Simulation summary

Hf2NbZr3GeSi2 in Amm2 / PET-MAD-S 1.6 (machine-learned potential) / shear modulus (Hill average) 64.79 GPa / Young's modulus (Hill average) 165.2 GPa / highest zone-centre vibration of the computed cell 359.2 cm⁻¹ / Poisson's ratio (Hill average) 0.275 / longitudinal speed of sound in a polycrystal 5.032 km/s / transverse speed of sound in a polycrystal 2.805 km/s
TaMo2 in P4/mmm, (110) surface plane, 4.5 Å film / r2SCAN+SOC / work function 4.52 eV
WPd2 in Immm, neutral vacant tungsten site, 27-atom cell, Pd-rich / r2SCAN-L (remark: doubtful: it includes the strain energy of another functional's geometry) / defect formation energy 1.32 eV
Li17CoO18 in Cm, close pair / AK13 / net spin moment of the cell 2 μB / largest spin moment on one atom 1.831 μB
Cs4Au4I7Br5 in Cmm2 / WC (remark: doubtful: it includes the strain energy of another functional's geometry) / energy of formation -0.93 eV per atom
YSeO3F in P2_1/c / DFT-LDA (remark: doubtful: it includes the strain energy of another functional's geometry) / energy of formation -2.59 eV per atom
Cs2SnCl6 in P-3m1, neutral native tin interstitial, 27-atom cell, from the pure elements / r2SCAN+D3(BJ) (remark: doubtful: it includes the strain energy of another functional's geometry) / defect formation energy -0.06 eV
MnRh5In4 in P4/mmm, (110) surface, 4.5 Å film / HSE03 / net moment 0.53 μB per atom
Al3B5N5P3 in Cm, nanosheet, 2 layers / r2SCAN+D3(BJ) / cleavage energy 0.44 J/m²
AlB2-type TaB2 in P6/mmm, titanium replacing tantalum, 1 in 8 / LAK / density of states within about 0.4 eV of the Fermi level 0.290 states/eV per atom
Cs2Mn3Te4 in Ibam, neutral vacant tellurium site, 36-atom cell, from the pure elements / r2SCAN+rVV10 (remark: not the ground state; doubtful: it includes the strain energy of another functional's geometry) / defect formation energy 3.48 eV
Bi2AsS in R-3m, (11-20) surface, 8.0 Å film / DFT (r2SCAN) / density of states within about 0.2 eV of the Fermi level 0.378 states/eV per atom